Calculated properties

1. HO2⁻ cleavage of the Si–N bond in Si(NH2)F2–N(SiH3)2 (Si3N4 cluster model) in aqueous solution, without O–O bond scission, explicit solvation by 3 further H2O, 1 mol dm⁻³ etchant, by an associative mechanism: ωB97M-V/SMD//B3LYP-D4 (remark: this method missed its lab check; probably overstates the barrier, as another protonated group would leave first; ωB97M-V's Si-N barriers are far below those from measured etch rates) Δ‡G at 25 °C (greatest increase from the reactants or any preceding local minimum) 52.4 kJ mol⁻¹, common logarithm of the transition-state theory (TST) rate per bond per second in 1 molar etchant at 25 °C 3.6
2. rock-salt MgO, complex formed by gallium substituting for magnesium and a magnesium vacancy (Ga_Mg–V_Mg), charge +2, spin 3/2, about C2v symmetry, nucleus: O with 5 Mg at 2.09 to 2.20 Å, 2.97 Å from the atom with the most spin, mean of 2 alike: r2SCAN on HSE06 geometries (remark: in a test radical the isotropic part was over 25% off the all-electron value) Fermi contact hyperfine coupling a_iso of ¹⁷O -20.8 MHz, anisotropic ¹⁷O hyperfine coupling constant b (A∥ = a + 2b) -21.3 MHz
3. 4H polytype SiC(11-20), adsorbed F coverage 11.2 nm⁻² on the initially clean surface, removal of one surface atom as SiF4(g), lateral cell area of 1.07 nm²: RPBE//r2SCAN+rVV10 (remark: not checked against measurements; a rebuilt layer, which a real surface needn't reach; an upper bound) E_removal (easiest site found, any ligands from the surface) 2.11 eV
4. Mo(N(CH3)2)4 adsorbed on Mo(321) precovered with 6.6 CO per nm², simulation cell of 1.67 nm² in the surface plane: RPBE//rev-vdW-DF2 (remark: the same calculation in rev-vdW-DF2 missed its lab check on clean surfaces; the layer rearranges into a higher form than its reference, and a lower one may exist) E_ad (negative = bound) 0.56 eV
5. wurtzite GaN in P63mc, F on N's site next to Ge on Ga's site, net spin 0 μB at charge +3 and 1 μB at charge +2: DD-r2SCAN (remark: one charge is never the lowest (negative U); the pair isn't bound at some charges; from an extrapolated curve; such values missed their lab check) structural relaxation energy of the q = +2 state from the atomic positions of the q = +3 state 1.93 eV
6. Zn2SiO4 in non-crystalline form, reaction Si-O + NH3 → Si-NH2 + H-O of one molecule with one Si-O bond, single site chosen for a low-energy product: bond length 1.65 Å, Si under attack bound to 4 O, departing O bound to 1 Si and 2 Zn with angles of 119° and 123° to that bond: PBE0-D3(BJ) on r2SCAN+rVV10 geometries (remark: not checked against measurements; a learned potential made the glass; other bonds change too; the search is unsure in glasses with a metal) energy of the unreacted molecule adjacent to the bond vs. the isolated molecule and guest-free glass 1.31 eV
7. MoBr4 adsorbate on Si-terminated Mo3Si(110) bearing 5.9 I atoms nm⁻², simulation cell of 1.35 nm² in the surface plane: RPBE//rev-vdW-DF2 (remark: the same calculation in rev-vdW-DF2 missed its lab check on clean surfaces; an adsorbed state may be short-lived) E_ad (negative = bound) 0.22 eV
8. product complex for the gas-phase ligand-exchange reaction MoH2Cl2 + AlH3 → MoH3Cl + AlH2Cl, 2S+1 = 3: r2SCAN-D4//ωB97X-D3(BJ) (remark: not checked against measurements) enthalpy relative to the separated reactants at 298 K -179.7 kJ mol⁻¹
9. Nb in Im-3m, No. 229, freestanding 0.7-nm-thick (110)-oriented thin film, slab of 3 atomic layers, ordered O adlayer (6.4 atoms/nm²) on the top surface, 300 K, transport along [1-1-1]: RPBE on rescaled r2SCAN geometries (remark: not checked against measurements) ballistic conductance per unit width 8.48 G₀/nm, ballistic electrical conductance divided by cross-section area 0.927 ×10¹⁵ S/m², per-area ballistic conductance ratio (G/A)/(G/A)_bulk 0.505, conductivity normalised by its bulk value at the same constant τ 0.272, ballistic conductance relative to the clean film along the same crystal direction 0.651
10. zinc-blende GaAs in F-43m, S on As's site next to a vacancy of Ga, in its lowest form at each charge: r²SCAN (remark: the spin is unsure) relaxation volume in charge state 0 -15.1 Å3, biaxial strain coefficient of the formation energy, (001) plane, tensile strain positive, charge state q = 0 78 meV/%, lowest slope of formation energy vs. tensile strain among defect orientations, uniaxial stress along [110], charge 0 7 meV/%, strain sensitivity of the defect formation energy under [110] uniaxial tensile stress, signed maximum over orientations (q = 0) 70 meV/%
11. rutile MgF2, bromine substituting for fluorine (Br_F): G0W0 from r2SCAN + r2SCAN relaxation energies (remark: the host's gap may be too narrow; not converged with the cell's size; not checked against measurements) (+/0) defect level above the top of the valence band 3.98 eV
12. clean Au(111), ordered monolayer of the carboxylic acid C7H5F9O2 (R-COOH → RCOO* + ½ H2, R = 1H,1H,2H,2H-perfluorohexyl): r2SCAN+rVV10 on rev-vdW-DF2 geometries (remark: this kind of calculation missed its lab check; without the herringbone reconstruction) energetically most favorable coverage on a per-molecule basis (out of 2.29, 2.75 and 3.43) 2.29 molecules/nm²
13. amorphous indium-zinc oxide (1:3 In:Zn), O atom (bonded to 2 In and 2 Zn; to 2 In and 1 Zn without the defect; 3.65 Å from the defect) at interstitial H (charge +1; as a hydroxyl; nearest metals Zn at 2.3 Å, Zn at 2.5 Å, In at 2.8 Å, In at 2.8 Å and In at 3.0 Å): r²SCAN (remark: not checked against measurements; a learned potential made the glass; includes a lasting rearrangement of the glass; without the cell's charged background, about 0.2 eV higher per unit of positive charge; with the core hole its sign may differ) O 1s binding energy shift in the initial-state approximation, relative to the O mean in the pristine film -0.47 eV, O 1s binding energy shift in the initial-state approximation, relative to the same atom without the defect 0.19 eV
14. monoclinic ZrO2 in P21/c, No. 14, complex formed by titanium substituting for zirconium and an oxygen vacancy (Ti_Zr–V_O), charge 0, spin 1, on the O site with 3 Zr at a mean 2.09 Å, about C1 symmetry, nucleus: Zr with 6 O at 2.03 to 2.26 Å, 3.39 Å from the atom with the most spin: DD-PBE0 on HSE06 geometries (remark: hardly checked against measurements for such a metal; the isotropic part is numerically unsure by about 3 MHz; the isotropic part lacks core polarization) isotropic component of the ⁹¹Zr hyperfine tensor -10.6 MHz
15. GeSe2 in non-crystalline form, reaction Ge-Se + H2S → Ge-SH + H-Se of one molecule with one Ge-Se bond, in the product state after cleavage of one typical Ge–Se bond (length 2.39 Å, Ge–Se–Ge angle 80°, Ge center bound to 4 Se, departing Se to 2 Ge): r2SCAN+rVV10 (remark: a learned potential made the glass) internuclear distance r between the attacked germanium and the leaving selenium 3.76 Å, Ge–S distance (attacked atom to the molecule's S) 2.23 Å, separation of the migrating hydrogen from the molecule-derived sulfur 4.52 Å, Se(leaving)–H(transferred) distance 1.48 Å
16. fluorinated wz-ZnO(10-10), 11.9 F nm⁻², ligand transfer F* + Al(CH3)3 → CH3* + AlF(CH3)2, which hands CH3 to a top Zn atom (originally bonded to 4 F and 1 O; already with 1 CH3 in place of as many F; already 4.5 Å from its original site), lateral cell area of 1.34 nm²: rev-vdW-DF2//r2SCAN+rVV10 (remark: not checked against measurements; the surface is metastable, as it has a lower form) most strongly bound state energy found, relative to the isolated reactants -2.10 eV, reaction energy from the most stable bound state found to the separated products 1.63 eV
17. an extra K atom in amorphous Ru37Ta37N26, relaxed from the largest voids, mean over sites: PBEsol on r2SCAN geometries (remark: the same calculation in r2SCAN missed its lab check; a learned potential made the glass; other atoms move most in some hops; single hops understate the barrier to diffusion) E_m of the easiest single hop 2.46 eV, solution energy at the transition state of the lowest-barrier hop (bulk K reference) 5.00 eV
18. dissociation of adsorbed CHCCHCHCC into adsorbed CCCHCHCC and H on Rh(100): RPBE//rev-vdW-DF2 reaction barrier measured from the adsorbed reactant 0.84 eV
19. K atom inserted into amorphous Ru72B28, initial guess: largest voids, structure relaxed, mean across sites: r²SCAN (remark: a learned potential made the glass) QTAIM charge of K at the saddle point of the hop with the smallest migration barrier 0.56 e, Bader volume of K at the transition state of the easiest hop 12.8 Å3, local magnetic moment of K at the transition state of the lowest-barrier jump 0 μ_B, K nearest-neighbor distance in the transition state of the easiest hop 2.48 Å
20. NiSi in Pnma, No. 62, randomly distributed Ag_Ni substitutional defects, 3.1 defects per 100 lattice sites, i.e. 6% of the Ni sublattice: GGA-PBEsol mass density 6.17 g/cm3, volume dilatation referred to a perfect lattice of as many sites (uncertain by no less than 0.5 percentage points) 2.2 %
21. hexagonal La2O3 in P-3m1, No. 164, complex formed by nitrogen substituting for oxygen and hydrogen in an interstitial position (N_O–H_i), charge +1, spin 1/2, on the O site with 6 La at a mean 2.73 Å, about C1 symmetry, nucleus: H with 1 N at 1.03 Å and 3 La at 2.47 to 2.52 Å, part of the defect, 1.03 Å from the atom with the most spin: HSE06 (remark: this charge is never the stable one) ¹H isotropic hyperfine coupling constant -47.8 MHz, ¹H dipolar hyperfine coupling T (A∥ = a_iso + 2T) 25.9 MHz, local spin population from Voronoi analysis 0.059 electrons, l = 0 projected spin population in the atom's PAW sphere -0.012 electrons, p-projected spin magnetization within the atom's PAW sphere 0.008 electrons
22. alpha-Al2O3 in R-3c, No. 167, complex formed by carbon substituting for aluminum and germanium substituting for aluminum (C_Al–Ge_Al), charge -1, spin 1/2, about C3 symmetry, nucleus: Al with 6 O at 1.84 to 1.98 Å, 3.1 Å from the atom with the most spin, mean of 3 alike: HSE06 (remark: this charge is never the stable one; the isotropic part lacks core polarization) smallest-magnitude principal component of A(²⁷Al) 3.55 MHz, intermediate-magnitude principal value of the ²⁷Al hyperfine tensor 3.86 MHz, aluminum-27 A-tensor principal value with the largest magnitude 5.70 MHz
23. gas-phase reaction Hf(CH3O)(MeCp)2(CH3) + SiH3NHSiH3 → Hf(N(SiH3)2)(CH3O)(MeCp)2 + CH4, second reactant: a molecular model of an imide bridge; surface modeled: silicon nitride: transition-state theory with Eckart tunneling on ωB97M-V//ωB97X-D3(BJ) (remark: not checked against measurements) log10 of the high-pressure-limit rate constant (cm³ molecule⁻¹ s⁻¹) at 100 °C -27.7, log10 of the high-pressure-limit rate constant (cm³ molecule⁻¹ s⁻¹) at 200 °C -25.5, log10 of the high-pressure-limit rate constant (cm³ molecule⁻¹ s⁻¹) at 300 °C -24.0, log10 of the high-pressure-limit rate constant (cm³ molecule⁻¹ s⁻¹) at 400 °C -22.9
24. aqueous conversion of [As(C2O4)(OH)2]⁻ (seesaw, singlet, ligand bound by 2 carboxyl O) to [AsO(C2O4)]⁻ (trigonal pyramidal, singlet, ligand bound by 2 carboxyl O), balanced by liquid water; ligand, in any protonation state: oxalate: PBE0-D3(BJ)/SMD//B3LYP-D4 with no outer waters (remark: not checked against measurements) ΔG° at 25 °C 11.6 kJ mol⁻¹